1. GaN, Mg-F pair (Mg_Ga–F_i), charge -1, spin 1/2, about Cs symmetry, nucleus: Ga with 4 N at 1.95 to 1.96 Å, 1.95 Å from the atom with the most spin, mean of 2 alike: r2SCAN on HSE06 geometries (remark: the isotropic part lacks core polarization; in a test radical the isotropic part was over 25% off the all-electron value) ⁶⁹Ga isotropic hyperfine coupling -75.3 MHz, ⁶⁹Ga anisotropic hyperfine parameter b (A∥ = a + 2b) -2.30 MHz